DFT results

PET-OMat-S (machine-learned potential) run on Li2CuI3 in P-3m1, #164 (remark: without LO-TO splitting) finished: ω_max(Γ) = 295 cm⁻¹
DFT (PBE) run on GaAlO3 in R-3, #148, R-3 ordered phase, 62% dissimilar pairs finished: cell volume per atom = 9.4 Å³ per atom
AM05 run on Au3Ni3Sn2 in P-6m2, #187 (remark: doubtful: it includes the strain energy of another functional's geometry) finished: enthalpy of formation = -0.03 eV/atom
PET-MAD-S 1.6 (machine-learned potential) run on PbCd2F6 in I4/mmm finished: elastic stiffness c44 = 21.35 GPa, Poisson's ratio from the Hill-averaged bulk and shear moduli = 0.365, longitudinal sound speed in the polycrystalline material = 4.358 km/s, transverse acoustic velocity vT in polycrystalline form = 2.011 km/s, Debye temperature (elastic) = 277.8 K
DFT (r2SCAN) run on SnSTe, 2D sheet finished: average DOS within approximately ±0.2 eV of the Fermi level = 0.676 states/eV per atom
DFT (PBEsol) run on Cd4HgSe2Te3 in Imm2, -1% biaxial strain in the (100) plane finished: a-axis length = 4.548 Å, lattice parameter b = 4.459 Å, length of lattice vector c = 31.04 Å, mass density = 6.283 g cm⁻³, ⟨dNN⟩ = 2.721 Å, min. Hg–1NN distance = 2.794 Å
DFT (PBEsol) run on WMo2C3 in P-6m2, #187, -1% uniaxial deformation along [1-100] finished: average DOS within approximately ±0.2 eV of the Fermi level = 0.195 states/eV per atom, E_strain = 2.122 meV/atom, uniaxial stress (+ tensile, − compressive) = -6.082 GPa
RPBE run on CoNiCuGa in F-43m, #216 finished: cell volume per atom = 12.3 Å³ per atom
r2SCAN+D3(BJ) run on Mg6SSe5 in R3, #146 finished: CBM effective mass = 0.23 m_e
DFT (LDA) run on Mo2RhNiAl4 in R-3m, #166, pressure: 8 GPa finished: cell volume per atom = 12.9 Å³ per atom
MACE-MPA-0 (machine-learned potential) run on lithium orthogermanate in P-1, #2 finished: bulk modulus B0 = 73 GPa
rVV10 run on TaWO4 in P-6m2, #187, (0001)-plane biaxial strain: -1.5% finished: cell volume per atom = 11.9 Å³ per atom
SevenNet-0 (machine-learned potential) run on PtPdAu2 in P2/m finished: cell volume per atom = 16.8 Å³ per atom
DFT (PBEsol) run on aluminum antimonide in Pmmn, #59, (100)-plane biaxial strain: -1.6% finished: computed band gap = 0.00 eV [observed: unstrained AlSb (phase not stated): band gap 1.6 eV (indirect, conduction minimum near X)]
hybrid DFT (HSE06) run on Mg2AsCl in R3m, #160, (0001)-plane biaxial strain: -1.5% finished: computed direct band gap = 0.608 eV
DFT (r2SCAN) run on TiSi3O8 in P-4m2, on the lattice of GeSi3O8 finished: computed band gap = 5.03 eV
DFT (r2SCAN) run on Sn2Ge2SeTe3 in Cm, #8 finished: cell volume per atom = 29.4 Å³ per atom
SevenNet-0+D3(BJ) (machine-learned potential) run on Bi3SbTe6 in Pm, #6, (001)-plane biaxial strain: -1.5% finished: cell volume per atom = 32.6 Å³ per atom
PET-MAD-S 1.6+D3(BJ) (machine-learned potential) run on Na3Li3Cl4I2 in P2/m, #10, (100)-plane biaxial strain: +3% finished: cell volume per atom = 23.0 Å³ per atom
DFT (PBEsol) run on MgCdZn2S4 in P3m1, #156, +3% uniaxial deformation along [0001] finished: computed band gap = 1.47 eV
PBE0@PBE run on WMoO6 in P21/m, #11, (001)-plane biaxial strain: +2% finished: computed direct band gap = 4.603 eV
DFT (PBEsol) run on vanadium dioxide in Imma, #74, ferromagnetic (001) planes stacked antiferromagnetically finished: maximum local spin moment = 0.006 μB, energy relative to the solution obtained from ferromagnetic initial spins = 108.1 meV per V atom
PW91 run on K3SbTe4 in R3c, #161, -2.4% strain along [11-20], no Poisson relaxation finished: directionally averaged hole effective mass (harmonic mean) = 0.909 m_e
WC run on LaPt5 in P6/mmm, #191 finished: computed band gap = 0.00 eV [observed: band gap 0 eV (CaCu5 type, a metal, no gap)]